interstitial H at the Σ5 (310)[001] symmetric tilt grain boundary in bcc Mo, one H atom per 0.31 nm² of boundary, pulled along its normal at 0 K with the lateral lattice held, 52-site bicrystal 5.2 Å across at its narrowest with boundaries 13 Å apart, strain counted from the clean bicrystal's length, tension positive by r2SCAN (remark: not fully relaxed) → tensile stress at 10.5% strain 16.6 GPa, tensile stress at 12% strain 17.7 GPa